formula  space group  case  method  remark  result
amorphous SiO2 surface model (OH coverage = 4.1 nm⁻²)  -  band of the Si-O stretch of OH bonded to Si (the lower in wavenumber of 2 such; one mode per cell) at the reacting site after the step O-H* + SiMe3(NMe2) → O-SiMe2(NMe2)* + CH4, 1.5 nm² cell  GGA-PBEsol  such values missed their lab check in r2SCAN+rVV10; one small patch, and a learned potential made the glass; the product may have lower forms  harmonic frequency 925 cm-1
Cu2O  Pn-3m  Cl on O's site next to N on O's site, charge 0, Cs symmetry, local vibrational mode: the 2nd highest of 2 found about its light atoms  PBEsol at r2SCAN's lattice  its lab check passed, but had no case like this; the structure may be metastable in r2SCAN; may lie within the host's longitudinal optical band  harmonic vibrational frequency 648 cm-1